DFT results

Cd2SnSe4 in P-42m by r2SCAN+rVV10, averaged at 300 K => average hole effective mass 0.98 m0
Cu₃Zr₃Sb₄ in I4̄3d by r2SCAN => current spin polarisation (positive for majority spin) 4 %, smallest principal value of the plasma frequency tensor 2.16 eV, plasma frequency maximized over polarization directions 2.16 eV, resistivity–MFP product 25.5 10⁻¹⁶ Ω m², best-axis ρλ product 25.5 10⁻¹⁶ Ω m², resistivity–mean free path product along the least favorable axis 25.5 10⁻¹⁶ Ω m²
SrAl2S4 in I422, window: 120 400 by r2SCAN => phonon frequency ω of the strongest Raman-active mode with 120 < ω < 400 cm⁻¹ 372 cm^-1, differential Raman cross-section per unit volume of the most intense peak between 120 and 400 cm⁻¹ 481.1 10⁻⁹ per cm and steradian, total Raman scattering efficiency in the 120–400 cm⁻¹ range (excluding LO modes) 770.2 10⁻⁹ per cm and steradian, area fraction of the most intense Raman band in the 120–400 cm⁻¹ range among all bands above 50 cm⁻¹ (excluding longitudinal modes) 59 %, highest zone-centre vibrational wavenumber excluding the longitudinal-optical (LO) shift 518 cm^-1
ordered Cs₀.₂Rb₀.₆Na₀.₂H in P4/nmm by HSE06 => theoretical smallest direct band-gap energy E_g,dir 3.91 eV
Zn₂PtNi in P4/mmm by r2SCAN => magnetic moment per atom 0.00 Bohr magnetons per atom
Sn₂LaNaSe₄ in Fmm2 by r2SCAN => volume per atom 27.9 Å3/atom
BiSrCs in P4/nmm by HSE06 => theoretical energy band gap 1.40 eV
CsBa2Ta3O10 in P4/mmm by r2SCAN => static dielectric constant ε_0 28.2
SrCaHg4 in P6/mmm by r2SCAN => formation energy -0.55 eV per atom
Hg₂Hf₃B₄ in P3̄m1 by r2SCAN+rVV10 => α_sol (flat surface) 41 %, localized surface plasmon resonance quality factor −ε_1/ε_2 at 1064 nm 0.21, reflectivity at 1064 nm 69 %, daylight transmittance at a film thickness of 10 nm 19 %, reflectivity difference ΔR between polarisations at λ = 1064 nm 16 points
antiperovskite Sr3PbO in Pm-3m by r2SCAN => theoretical smallest direct band-gap energy E_g,dir 0.06 eV
CuI in P-3m1 by r2SCAN+D4 => minimum splitting between the top two valence bands near the VBM 0.00 eV, effective hole mass m_h* along the direction of smallest mass 2.00 m0, hole effective mass in the heaviest direction 3.34 m0, splitting between the top two valence bands at the VBM 0.00 eV, mean in-plane effective mass of electrons m_e* 0.31 m0; vs experiment: CuI (γ, F-43m): hole mass 1.4 m_e